DFT results

gaseous C3H6, name: propene | ωB97M-V without VV10//ωB97X-D3(BJ) | dipole moment 0.40 D | mean static electronic polarizability 6.02 Å³
neutral P atom interacting with a neutral Y atom in vacuum, positive sign corresponds to δ+ on Y, lowest electronic state obtained | scalar-relativistic r2SCAN | dipole moment (1.1 Å apart) 1.42 D | dipole moment (1.2 Å apart) 1.93 D | dipole moment (1.3 Å apart) 2.21 D | dipole moment (1.4 Å apart) 2.42 D | dipole moment (1.5 Å apart) 0.15 D | dipole moment (1.6 Å apart) 1.29 D
neutral Ca atom interacting with a neutral Ag atom in vacuum, positive sign corresponds to δ+ on Ag, lowest electronic state obtained | scalar-relativistic r2SCAN | dipole moment (2 Å apart) -1.09 D | dipole moment (2.2 Å apart) -1.32 D | dipole moment (2.4 Å apart) -1.62 D
an isolated pair of neutral Sr and Ru atoms, lowest electronic state found, positive if the Ru end is positive | scalar-relativistic r2SCAN | dipole moment (1.4 Å apart) -0.32 D | dipole moment (1.5 Å apart) -1.01 D | dipole moment (1.6 Å apart) -1.74 D | dipole moment (1.8 Å apart) -3.16 D | dipole moment (2 Å apart) -4.59 D | dipole moment (2.2 Å apart) -4.88 D
gaseous MoCl5(NiPr2) | PBE0-D3(BJ) | dipole moment 6.82 D | HOMO energy -7.96 eV | calculated HOMO-LUMO gap 2.99 eV | zero-point energy 534.3 kJ/mol | standard entropy at 298 K 583 J/(mol K) | harmonic wavenumber of the strongest infrared band 368 cm-1
gaseous ZnCpMe, name: (cyclopentadienyl)(methyl)zinc | ωB97M-V without VV10//ωB97X-D3(BJ) | dipole moment 0.23 D
gaseous POBr, name: bromooxophosphorus | ωB97M-V without VV10//ωB97X-D3(BJ) | dipole moment 1.92 D
gaseous GeH2Et2 | PBE0-D3(BJ) | dipole moment 0.79 D | HOMO energy -7.79 eV | calculated HOMO-LUMO gap 7.60 eV | zero-point energy 384.8 kJ/mol | standard entropy at 298 K 373 J/(mol K) | harmonic wavenumber of the strongest infrared band 2108 cm-1
gaseous GeMeF2, name: difluoro(methyl)germanium | ωB97M-V without VV10//ωB97X-D3(BJ) | dipole moment 3.37 D
gaseous SiMe3(acac), name: (acetylacetonato)trimethylsilane | ωB97M-V without VV10//ωB97X-D3(BJ) | dipole moment 4.02 D
gaseous SiHMe(OEt)2 | PBE0-D3(BJ) | dipole moment 1.00 D | HOMO energy -7.96 eV | calculated HOMO-LUMO gap 7.80 eV | zero-point energy 493.8 kJ/mol | standard entropy at 298 K 449 J/(mol K) | harmonic wavenumber of the strongest infrared band 1147 cm-1
gaseous CoCp(CO)(NH3), name: ammine(carbonyl)(cyclopentadienyl)cobalt | ωB97M-V without VV10//ωB97X-D3(BJ) (remark: a ground state's spin is unsure) | dipole moment 4.93 D
gaseous LaH3, name: lanthanum trihydride | ωB97M-V without VV10//ωB97X-D3(BJ) | dipole moment 4.43 D
gaseous Ca(C5Me5)2 | PBE0-D3(BJ) | dipole moment 1.41 D | HOMO energy -5.32 eV | calculated HOMO-LUMO gap 4.50 eV | zero-point energy 1159.4 kJ/mol | standard entropy at 298 K 726 J/(mol K) | harmonic wavenumber of the strongest infrared band 3025 cm-1
gaseous ZrF2(NMe2), name: (dimethylamido)difluorozirconium | ωB97M-V without VV10//ωB97X-D3(BJ) | dipole moment 2.77 D
neutral In atom interacting with a neutral Os atom in vacuum, positive sign corresponds to δ+ on Os, lowest electronic state obtained | scalar-relativistic r2SCAN | dipole moment (0.9 Å apart) 2.50 D | dipole moment (1 Å apart) 3.07 D | dipole moment (1.1 Å apart) 2.83 D | dipole moment (1.2 Å apart) 2.18 D | dipole moment (1.3 Å apart) 1.61 D | dipole moment (1.4 Å apart) 1.12 D
gaseous BeBr2, name: beryllium dibromide | ωB97M-V without VV10//ωB97X-D3(BJ) | dipole moment 0.00 D
gaseous Cu(hfac)(NH3), hfac: hexafluoroacetylacetonato | PBE0-D3(BJ) | dipole moment 7.19 D | HOMO energy -6.10 eV | calculated HOMO-LUMO gap 4.14 eV | zero-point energy 277.9 kJ/mol | standard entropy at 298 K 539 J/(mol K) | harmonic wavenumber of the strongest infrared band 1185 cm-1
gaseous TaO(OH)2, name: dihydroxooxotantalum | ωB97M-V without VV10//ωB97X-D3(BJ) | dipole moment 1.87 D
gaseous YO, name: yttrium monoxide | ωB97M-V without VV10//ωB97X-D3(BJ) | dipole moment 4.53 D
gaseous Ga(acac), acac: acetylacetonato | PBE0-D3(BJ) | dipole moment 3.03 D | HOMO energy -6.50 eV | calculated HOMO-LUMO gap 5.07 eV | zero-point energy 294.2 kJ/mol | standard entropy at 298 K 397 J/(mol K) | harmonic wavenumber of the strongest infrared band 1643 cm-1
gaseous Rh(iPr-amd)(CO)2, name: dicarbonyl(N,N'-diisopropylacetamidinato)rhodium | ωB97M-V without VV10//ωB97X-D3(BJ) | dipole moment 3.63 D
neutral K atom interacting with a neutral Pb atom in vacuum, positive sign corresponds to δ+ on Pb, lowest electronic state obtained | scalar-relativistic r2SCAN | dipole moment (2.2 Å apart) -4.44 D | dipole moment (2.4 Å apart) -6.06 D | dipole moment (2.6 Å apart) -7.12 D | dipole moment (2.8 Å apart) -7.88 D
gaseous ZrCl3(OAc) | PBE0-D3(BJ) | dipole moment 4.51 D | HOMO energy -9.08 eV | calculated HOMO-LUMO gap 6.66 eV | zero-point energy 144.4 kJ/mol | standard entropy at 298 K 459 J/(mol K) | harmonic wavenumber of the strongest infrared band 1523 cm-1
gaseous GaMe(hfac), name: (hexafluoroacetylacetonato)(methyl)gallium | ωB97M-V without VV10//ωB97X-D3(BJ) | dipole moment 5.35 D
neutral Ti atom interacting with a neutral Xe atom in vacuum, positive sign corresponds to δ+ on Xe, lowest electronic state obtained | scalar-relativistic r2SCAN | dipole moment (1.2 Å apart) 0.39 D | dipole moment (1.3 Å apart) -0.26 D | dipole moment (1.4 Å apart) -1.03 D | dipole moment (1.5 Å apart) -1.03 D | dipole moment (1.6 Å apart) -0.75 D | dipole moment (1.8 Å apart) -0.07 D
gaseous Ga(NH2), name: amidogallium | ωB97M-V without VV10//ωB97X-D3(BJ) | dipole moment 0.58 D
neutral Cu atom interacting with a neutral Pd atom in vacuum, positive sign corresponds to δ+ on Pd, lowest electronic state obtained | scalar-relativistic r2SCAN | dipole moment (2.2 Å apart) 0.43 D
gaseous La(iPr)3 | PBE0-D3(BJ) | dipole moment 0.44 D | HOMO energy -5.17 eV | calculated HOMO-LUMO gap 4.37 eV | zero-point energy 710.9 kJ/mol | standard entropy at 298 K 536 J/(mol K) | harmonic wavenumber of the strongest infrared band 2981 cm-1
an isolated pair of neutral Se and Pb atoms, lowest electronic state found, positive if the Pb end is positive | scalar-relativistic r2SCAN | dipole moment (0.35 Å apart) -3.89 D | dipole moment (0.4 Å apart) -3.03 D | dipole moment (0.45 Å apart) 1.03 D | dipole moment (0.5 Å apart) 4.15 D | dipole moment (0.6 Å apart) 1.84 D | dipole moment (0.7 Å apart) -3.17 D
gaseous PbS2, name: lead disulfide | ωB97M-V without VV10//ωB97X-D3(BJ) | dipole moment 0.01 D
neutral Cr atom interacting with a neutral Te atom in vacuum, positive sign corresponds to δ+ on Te, lowest electronic state obtained | scalar-relativistic r2SCAN | dipole moment (2.2 Å apart) -4.20 D